{"formula": "SiMe3(NMe2) adsorbed on bare Ru(10-10)", "case": "coverage 1.09 per nm², intact", "xc": "vdW-DF2", "remark": "at best metastable, as a reacted form is lower in r2SCAN+rVV10", "shortest interfacial N-Ru bond, adsorbate N to substrate Ru [Å]": 2.54}